Calculated properties

crystal & theory & remark & result \\
\hline
one H2 molecule on free-standing monolayer 1H-MoS2 with a vacancy of one Mo and all its six S neighbours & HSE06-D3(BJ) on r2SCAN+rVV10 geometries & r2SCAN+rVV10 missed its lab check on the few such cases measured; the empty opening is metastable; one such state, which may not be the lowest & ΔE_diss for dissociative adsorption, negative if exothermic from the free gas -2.50 eV \\
N2 (one molecule) on pristine free-standing single-layer InSe & RPBE-D3(0) on r2SCAN+rVV10 geometries & r2SCAN+rVV10 missed its lab check on the few such cases measured; bonds of the sheet break open; partly strain, at r2SCAN+rVV10's lattice constant & permeation transition-state energy relative to the gas phase 3.50 eV; translocation barrier measured from the physisorption minimum 3.59 eV; barrier from the energy minimum inside the pore to the highest point along the translocation pathway 0.86 eV \\
one O2 molecule on free-standing monolayer h-BN with a four-atom hole (one N and its three neighbours) whose 6 rim atoms each carry one H & HSE06-D3(BJ) on r2SCAN+rVV10 geometries & r2SCAN+rVV10 missed its lab check on the few such cases measured; partly strain, at r2SCAN+rVV10's lattice constant & permeation transition-state energy relative to the gas phase 1.11 eV; translocation barrier measured from the physisorption minimum 1.22 eV \\
isolated O2 molecule on free-standing graphene with a di-vacancy rimmed by 4 substitutional N atoms & RPBE-D3(0) on r2SCAN+rVV10 geometries & r2SCAN+rVV10 missed its lab check on the few such cases measured; one such state, which may not be the lowest & ΔE_diss for dissociative adsorption, negative if exothermic from the free gas -0.035 eV \\